Calculated properties

HSE06 on r2SCAN geometries predicts that an O atom (neighbours Ga at 1.81 Å (which has 5 O), Zn at 2.00 Å (5 O), In at 2.06 Å (6 O), Zn at 2.45 Å (5 O); 2.5 Å from the defect) at interstitial H (charge -1; as H on metal; nearest metals Zn at 1.7 Å, Ga at 1.8 Å, Zn at 2.2 Å, Ga at 2.9 Å and Ga at 3.1 Å) in amorphous InGaZnO4 of low density (5.53 g/cm³) (remark: such values missed their lab check; a learned potential made the glass; usually not the lowest form at this charge; the sign means little, as η is near 1) has a ¹⁷O QCC (C_Q) of -4.05 MHz and an EFG tensor asymmetry of 0.88.